Q: What does r²SCAN molecular dynamics give for the recoil ejection of Si from the surface of Si₃N₄(101̄0) (β), bare then modified, 2 N ⟶ 3 O at 0.8 nm⁻² (Si kicked along the outward surface normal with 22.26 eV, bonded by 3 Si-N and 1 Si-O bonds, 2.20 Å beneath the topmost atom, 1.32 nm² supercell, T = 0 K, single trajectory)?
A: The rise of the Si (at 39.12 fs) is 3.56 Å, the rise of the Si (at 49.34 fs) is 4.08 Å, the rise of the Si (at 59.2 fs) is 4.50 Å, the rise of the Si (at 74.84 fs) is 5.06 Å, the rise of the Si (at 89.36 fs) is 5.51 Å and the rise of the Si (at 107.17 fs) is 6.01 Å.